Computed values

[DFT-HSE06] 3C-SiC, Zn_Si, lowest-energy structure taken separately for each charge (remark: not checked against measurements): hydrostatic strain-induced shift in formation energy for charge state q = -1 at ΔV/V = -1.5%, with E_F at the valence band maximum = 121 meV, hydrostatic strain-induced shift in formation energy for charge state q = -1 at ΔV/V = +1.5%, with E_F at the valence band maximum = -122 meV, strain-induced change in formation energy of the defect in charge state -1 with the Fermi level at the valence band maximum, most favourable orientation, (001) biaxial strain of -2% = 74 meV, strain-induced change in formation energy of the defect in charge state -1 with the Fermi level at the valence band maximum, most favourable orientation, (001) biaxial strain of +2% = -404 meV, E_form(ε = -1%) − E_form(ε = 0), uniaxial σ ∥ [110], q = -1, E_F = E_V, lowest-energy orientation = -44 meV, E_form(ε = +1%) − E_form(ε = 0), uniaxial σ ∥ [110], q = -1, E_F = E_V, lowest-energy orientation = -119 meV
[DFT-HSE06] ferroelectric orthorhombic HfO2, F_O-N_O associate, lowest-energy structure taken separately for each charge (remark: the supercell may bias an open shell's anisotropy; not checked against measurements): hydrostatic strain-induced shift in formation energy for charge state q = +1 at ΔV/V = -1.5%, with E_F at the valence band maximum = 52 meV, hydrostatic strain-induced shift in formation energy for charge state q = +1 at ΔV/V = +1.5%, with E_F at the valence band maximum = -56 meV, change in defect formation energy at -2% biaxial strain in the (001) plane for charge state +1, with the Fermi level at the VBM = 90 meV, change in defect formation energy at +2% biaxial strain in the (001) plane for charge state +1, with the Fermi level at the VBM = -89 meV, formation energy change ΔE_form at the VBM for defect charge +1 (uniaxial stress ∥ [100], -1% strain) = 27 meV, formation energy change ΔE_form at the VBM for defect charge +1 (uniaxial stress ∥ [100], +1% strain) = -28 meV
[DFT-HSE06] GaN, K_Ga, lowest-energy structure taken separately for each charge (remark: not checked against measurements): hydrostatic strain-induced shift in formation energy for charge state q = -2 at ΔV/V = -1.5%, with E_F at the valence band maximum = 298 meV, hydrostatic strain-induced shift in formation energy for charge state q = -2 at ΔV/V = +1.5%, with E_F at the valence band maximum = -295 meV, change in defect formation energy at -2% biaxial strain in the (001) plane for charge state -2, with the Fermi level at the VBM = 505 meV, change in defect formation energy at +2% biaxial strain in the (001) plane for charge state -2, with the Fermi level at the VBM = -867 meV, E_form(ε = -1%) − E_form(ε = 0), uniaxial σ ∥ [100], q = -2, E_F = E_V, lowest-energy orientation = 15 meV, E_form(ε = +1%) − E_form(ε = 0), uniaxial σ ∥ [100], q = -2, E_F = E_V, lowest-energy orientation = -172 meV
[DFT-PBEsol] CsCl-type RuAl, Ti_Ru (remark: not checked against measurements): change in defect formation energy at -1.5% volumetric strain under hydrostatic deformation = 97 meV, change in defect formation energy at +1.5% volumetric strain under hydrostatic deformation = -97 meV, formation energy shift under -2% in-plane biaxial strain on (001) = 107 meV, formation energy shift under +2% in-plane biaxial strain on (001) = -161 meV, change in defect formation energy at -1% strain under uniaxial stress along [100] = 20 meV, change in defect formation energy at +1% strain under uniaxial stress along [100] = -26 meV
[DFT-HSE06] alpha-Al2O3 [R-3c], Mg on Al's site next to a vacancy of O, in its lowest form at each charge (remark: not checked against measurements): hydrostatic strain-induced shift in formation energy for charge state q = +1 at ΔV/V = -1.5%, with E_F at the valence band maximum = 133 meV, hydrostatic strain-induced shift in formation energy for charge state q = +1 at ΔV/V = +1.5%, with E_F at the valence band maximum = -138 meV, change in defect formation energy at -2% biaxial strain in the (001) plane for charge state +1, with the Fermi level at the VBM = 326 meV, change in defect formation energy at +2% biaxial strain in the (001) plane for charge state +1, with the Fermi level at the VBM = -190 meV, E_form(ε = -1%) − E_form(ε = 0), uniaxial σ ∥ [100], q = +1, E_F = E_V, lowest-energy orientation = 23 meV, E_form(ε = +1%) − E_form(ε = 0), uniaxial σ ∥ [100], q = +1, E_F = E_V, lowest-energy orientation = -57 meV
[DFT-HSE06] AlN, O_N-Zn_Al associate, lowest-energy structure taken separately for each charge (remark: not checked against measurements): hydrostatic strain-induced shift in formation energy for charge state q = +1 at ΔV/V = -1.5%, with E_F at the valence band maximum = 57 meV, hydrostatic strain-induced shift in formation energy for charge state q = +1 at ΔV/V = +1.5%, with E_F at the valence band maximum = -59 meV, change in defect formation energy at -2% biaxial strain in the (001) plane for charge state +1, with the Fermi level at the VBM = 47 meV, change in defect formation energy at +2% biaxial strain in the (001) plane for charge state +1, with the Fermi level at the VBM = -55 meV, E_form(ε = -1%) − E_form(ε = 0), uniaxial σ ∥ [100], q = +1, E_F = E_V, lowest-energy orientation = 2 meV, E_form(ε = +1%) − E_form(ε = 0), uniaxial σ ∥ [100], q = +1, E_F = E_V, lowest-energy orientation = -10 meV
[DFT-HSE06] beta-Si3N4, Hg_Si, lowest-energy structure taken separately for each charge (remark: not checked against measurements): hydrostatic strain-induced shift in formation energy for charge state q = -2 at ΔV/V = -1.5%, with E_F at the valence band maximum = 417 meV, hydrostatic strain-induced shift in formation energy for charge state q = -2 at ΔV/V = +1.5%, with E_F at the valence band maximum = -414 meV, change in defect formation energy at -2% biaxial strain in the (001) plane for charge state -2, with the Fermi level at the VBM = 758 meV, change in defect formation energy at +2% biaxial strain in the (001) plane for charge state -2, with the Fermi level at the VBM = -824 meV, E_form(ε = -1%) − E_form(ε = 0), uniaxial σ ∥ [100], q = -2, E_F = E_V, lowest-energy orientation = 23 meV, E_form(ε = +1%) − E_form(ε = 0), uniaxial σ ∥ [100], q = -2, E_F = E_V, lowest-energy orientation = -162 meV
[DFT-HSE06] bixbyite In2O3 [Ia-3], vacancy of O next to a vacancy of O, in its lowest form at each charge (remark: not checked against measurements): hydrostatic strain-induced shift in formation energy for charge state q = +2 at ΔV/V = -1.5%, with E_F at the valence band maximum = 32 meV, hydrostatic strain-induced shift in formation energy for charge state q = +2 at ΔV/V = +1.5%, with E_F at the valence band maximum = -48 meV, strain-induced change in formation energy of the defect in charge state +2 with the Fermi level at the valence band maximum, most favourable orientation, (001) biaxial strain of -2% = 48 meV, strain-induced change in formation energy of the defect in charge state +2 with the Fermi level at the valence band maximum, most favourable orientation, (001) biaxial strain of +2% = -65 meV, E_form(ε = -1%) − E_form(ε = 0), uniaxial σ ∥ [110], q = +2, E_F = E_V, lowest-energy orientation = -16 meV, E_form(ε = +1%) − E_form(ε = 0), uniaxial σ ∥ [110], q = +2, E_F = E_V, lowest-energy orientation = -48 meV
[DFT-HSE06] HfZrO4 [Pc], Co_Hf, ordered alloy, ground-state structure in each charge state (remark: the supercell may bias an open shell's anisotropy; not checked against measurements): hydrostatic strain-induced shift in formation energy for charge state q = -3 at ΔV/V = -1.5%, with E_F at the valence band maximum = 122 meV, hydrostatic strain-induced shift in formation energy for charge state q = -3 at ΔV/V = +1.5%, with E_F at the valence band maximum = -124 meV, change in defect formation energy at -2% biaxial strain in the (001) plane for charge state -3, with the Fermi level at the VBM = 15 meV, change in defect formation energy at +2% biaxial strain in the (001) plane for charge state -3, with the Fermi level at the VBM = -122 meV, formation energy change ΔE_form at the VBM for defect charge -3 (uniaxial stress ∥ [100], -1% strain) = -42 meV, formation energy change ΔE_form at the VBM for defect charge -3 (uniaxial stress ∥ [100], +1% strain) = 29 meV
[DFT-HSE06] alpha-quartz SiO2 [P3221], Cu_i, lowest-energy structure taken separately for each charge (remark: a doubtful state; not checked against measurements): hydrostatic strain-induced shift in formation energy for charge state q = -1 at ΔV/V = -1.5%, with E_F at the valence band maximum = 127 meV, hydrostatic strain-induced shift in formation energy for charge state q = -1 at ΔV/V = +1.5%, with E_F at the valence band maximum = -128 meV, change in defect formation energy at -2% biaxial strain in the (001) plane for charge state -1, with the Fermi level at the VBM = 460 meV, E_form(ε = -1%) − E_form(ε = 0), uniaxial σ ∥ [100], q = -1, E_F = E_V, lowest-energy orientation = 114 meV, E_form(ε = +1%) − E_form(ε = 0), uniaxial σ ∥ [100], q = -1, E_F = E_V, lowest-energy orientation = -134 meV
[DFT-HSE06] GaAs, Ti_i, lowest-energy structure taken separately for each charge: hydrostatic strain-induced shift in formation energy for charge state q = +2 at ΔV/V = -1.5%, with E_F at the valence band maximum = 108 meV, hydrostatic strain-induced shift in formation energy for charge state q = +2 at ΔV/V = +1.5%, with E_F at the valence band maximum = -102 meV, strain-induced change in formation energy of the defect in charge state +2 with the Fermi level at the valence band maximum, most favourable orientation, (001) biaxial strain of -2% = 316 meV, strain-induced change in formation energy of the defect in charge state +2 with the Fermi level at the valence band maximum, most favourable orientation, (001) biaxial strain of +2% = 109 meV, E_form(ε = -1%) − E_form(ε = 0), uniaxial σ ∥ [110], q = +2, E_F = E_V, lowest-energy orientation = 155 meV, E_form(ε = +1%) − E_form(ε = 0), uniaxial σ ∥ [110], q = +2, E_F = E_V, lowest-energy orientation = 25 meV
[DFT-HSE06] InGaZnO4 [P2/m], Mg_Zn, cation-ordered phase, lowest-total-energy configuration at each defect charge (remark: not checked against measurements): change in defect formation energy at -1.5% volumetric strain under hydrostatic deformation, charge state 0 = -13 meV, change in defect formation energy at +1.5% volumetric strain under hydrostatic deformation, charge state 0 = 12 meV, ΔE_form (-2% biaxial strain, (001) plane, q = 0) = 28 meV, ΔE_form (+2% biaxial strain, (001) plane, q = 0) = -16 meV, strain-induced shift in formation energy for charge state q = 0, uniaxial stress along [100], ε = -1% = 6 meV, strain-induced shift in formation energy for charge state q = 0, uniaxial stress along [100], ε = +1% = -6 meV
[DFT-HSE06] anatase TiO2, Ni_Ti, lowest-energy structure taken separately for each charge (remark: the supercell may bias an open shell's anisotropy; not checked against measurements): hydrostatic strain-induced shift in formation energy for charge state q = -2 at ΔV/V = -1.5%, with E_F at the valence band maximum = 52 meV, change in defect formation energy at -2% biaxial strain in the (001) plane for charge state -2, with the Fermi level at the VBM = 354 meV, formation energy change ΔE_form at the VBM for defect charge -2 (uniaxial stress ∥ [100], -1% strain) = 77 meV
[DFT-HSE06] Si, Al_Si-Li_i associate, lowest-energy structure taken separately for each charge: change in defect formation energy at -1.5% volumetric strain under hydrostatic deformation, charge state 0 = 98 meV, change in defect formation energy at +1.5% volumetric strain under hydrostatic deformation, charge state 0 = -96 meV, change in defect formation energy at -2% biaxial strain in the (001) plane, most favorable orientation, charge state 0 = 165 meV, change in defect formation energy at +2% biaxial strain in the (001) plane, most favorable orientation, charge state 0 = -161 meV, change in defect formation energy at -1% strain under uniaxial stress along [110] for charge state 0, most favorable orientation = 32 meV, change in defect formation energy at +1% strain under uniaxial stress along [110] for charge state 0, most favorable orientation = -44 meV
[DFT-HSE06] zinc-blende BN, H_i-H_i associate, lowest-energy structure taken separately for each charge (remark: not checked against measurements): change in defect formation energy at -1.5% volumetric strain under hydrostatic deformation, charge state 0 = 286 meV, change in defect formation energy at +1.5% volumetric strain under hydrostatic deformation, charge state 0 = -280 meV, change in defect formation energy at -2% biaxial strain in the (001) plane, most favorable orientation, charge state 0 = 587 meV, change in defect formation energy at +2% biaxial strain in the (001) plane, most favorable orientation, charge state 0 = -581 meV, change in defect formation energy at -1% strain under uniaxial stress along [110] for charge state 0, most favorable orientation = 87 meV, change in defect formation energy at +1% strain under uniaxial stress along [110] for charge state 0, most favorable orientation = -213 meV
[DFT-HSE06] C [Fd-3m], Cu_C, lowest-energy structure taken separately for each charge: hydrostatic strain-induced shift in formation energy for charge state q = -2 at ΔV/V = -1.5%, with E_F at the valence band maximum = 430 meV, hydrostatic strain-induced shift in formation energy for charge state q = -2 at ΔV/V = +1.5%, with E_F at the valence band maximum = -422 meV, strain-induced change in formation energy of the defect in charge state -2 with the Fermi level at the valence band maximum, most favourable orientation, (001) biaxial strain of -2% = 616 meV, strain-induced change in formation energy of the defect in charge state -2 with the Fermi level at the valence band maximum, most favourable orientation, (001) biaxial strain of +2% = -1707 meV, E_form(ε = -1%) − E_form(ε = 0), uniaxial σ ∥ [110], q = -2, E_F = E_V, lowest-energy orientation = 64 meV, E_form(ε = +1%) − E_form(ε = 0), uniaxial σ ∥ [110], q = -2, E_F = E_V, lowest-energy orientation = -428 meV
[DFT-HSE06] Ge, F_i-O_i associate, lowest-energy structure taken separately for each charge: hydrostatic strain-induced shift in formation energy for charge state q = +1 at ΔV/V = -1.5%, with E_F at the valence band maximum = 177 meV, hydrostatic strain-induced shift in formation energy for charge state q = +1 at ΔV/V = +1.5%, with E_F at the valence band maximum = -174 meV, strain-induced change in formation energy of the defect in charge state +1 with the Fermi level at the valence band maximum, most favourable orientation, (001) biaxial strain of -2% = 383 meV, strain-induced change in formation energy of the defect in charge state +1 with the Fermi level at the valence band maximum, most favourable orientation, (001) biaxial strain of +2% = -141 meV, E_form(ε = -1%) − E_form(ε = 0), uniaxial σ ∥ [110], q = +1, E_F = E_V, lowest-energy orientation = 97 meV, E_form(ε = +1%) − E_form(ε = 0), uniaxial σ ∥ [110], q = +1, E_F = E_V, lowest-energy orientation = -69 meV
[DFT-HSE06] wurtzite BeO, F_O, lowest-energy structure taken separately for each charge (remark: not checked against measurements): hydrostatic strain-induced shift in formation energy for charge state q = -1 at ΔV/V = -1.5%, with E_F at the valence band maximum = 192 meV, hydrostatic strain-induced shift in formation energy for charge state q = -1 at ΔV/V = +1.5%, with E_F at the valence band maximum = -192 meV, change in defect formation energy at -2% biaxial strain in the (001) plane for charge state -1, with the Fermi level at the VBM = 44 meV, change in defect formation energy at +2% biaxial strain in the (001) plane for charge state -1, with the Fermi level at the VBM = -272 meV, E_form(ε = -1%) − E_form(ε = 0), uniaxial σ ∥ [100], q = -1, E_F = E_V, lowest-energy orientation = 14 meV, E_form(ε = +1%) − E_form(ε = 0), uniaxial σ ∥ [100], q = -1, E_F = E_V, lowest-energy orientation = -56 meV
[DFT-PBEsol] CaF2-type NiSi2, Ag_Ni (remark: not checked against measurements): change in defect formation energy at -1.5% volumetric strain under hydrostatic deformation = 219 meV, change in defect formation energy at +1.5% volumetric strain under hydrostatic deformation = -212 meV, formation energy shift under -2% in-plane biaxial strain on (001) = 125 meV, formation energy shift under +2% in-plane biaxial strain on (001) = -212 meV, change in defect formation energy at -1% strain under uniaxial stress along [100] = 19 meV, change in defect formation energy at +1% strain under uniaxial stress along [100] = -29 meV
[DFT-PBEsol] CsCl-type NiAl, Si_Al (remark: not checked against measurements): change in defect formation energy at -1.5% volumetric strain under hydrostatic deformation = -33 meV, change in defect formation energy at +1.5% volumetric strain under hydrostatic deformation = 32 meV, formation energy shift under -2% in-plane biaxial strain on (001) = -35 meV, formation energy shift under +2% in-plane biaxial strain on (001) = 24 meV, change in defect formation energy at -1% strain under uniaxial stress along [100] = -6 meV, change in defect formation energy at +1% strain under uniaxial stress along [100] = 4 meV
[DFT-PBEsol] Rh [Fm-3m], Ir on Rh's site (remark: this method missed its lab check): change in defect formation energy at -1.5% volumetric strain under hydrostatic deformation = 16 meV, change in defect formation energy at +1.5% volumetric strain under hydrostatic deformation = -13 meV, formation energy shift under -2% in-plane biaxial strain on (111) = 39 meV, formation energy shift under +2% in-plane biaxial strain on (111) = -18 meV, change in defect formation energy at -1% strain under uniaxial stress along [100] = 4 meV, change in defect formation energy at +1% strain under uniaxial stress along [100] = -3 meV
[DFT-HSE06] MgO, B_Mg-H_i associate, lowest-energy structure taken separately for each charge (remark: not checked against measurements): hydrostatic strain-induced shift in formation energy for charge state q = +2 at ΔV/V = -1.5%, with E_F at the valence band maximum = 107 meV, hydrostatic strain-induced shift in formation energy for charge state q = +2 at ΔV/V = +1.5%, with E_F at the valence band maximum = -112 meV, strain-induced change in formation energy of the defect in charge state +2 with the Fermi level at the valence band maximum, most favourable orientation, (001) biaxial strain of -2% = 234 meV, strain-induced change in formation energy of the defect in charge state +2 with the Fermi level at the valence band maximum, most favourable orientation, (001) biaxial strain of +2% = -222 meV, E_form(ε = -1%) − E_form(ε = 0), uniaxial σ ∥ [110], q = +2, E_F = E_V, lowest-energy orientation = 58 meV, E_form(ε = +1%) − E_form(ε = 0), uniaxial σ ∥ [110], q = +2, E_F = E_V, lowest-energy orientation = 5 meV
[DFT-PBEsol] B20 CoSi [P213], Sc on Co's site (remark: not checked against measurements): change in defect formation energy at -1.5% volumetric strain under hydrostatic deformation = 299 meV, change in defect formation energy at +1.5% volumetric strain under hydrostatic deformation = -291 meV, formation energy shift under -2% in-plane biaxial strain on (001) = 504 meV, formation energy shift under +2% in-plane biaxial strain on (001) = -452 meV, change in defect formation energy at -1% strain under uniaxial stress along [100] = 88 meV, change in defect formation energy at +1% strain under uniaxial stress along [100] = -84 meV
[RPBE] Ni [Fm-3m], Nb on Ni's site (remark: this method missed its lab check): change in defect formation energy at -1.5% volumetric strain under hydrostatic deformation = 110 meV, change in defect formation energy at +1.5% volumetric strain under hydrostatic deformation = -103 meV, formation energy shift under -2% in-plane biaxial strain on (111) = 216 meV, formation energy shift under +2% in-plane biaxial strain on (111) = -187 meV, change in defect formation energy at -1% strain under uniaxial stress along [100] = 20 meV, change in defect formation energy at +1% strain under uniaxial stress along [100] = -21 meV